DFT results

* Fe6Co5Ni in Immm: DFT-r2SCAN formation energy -0.19 eV/atom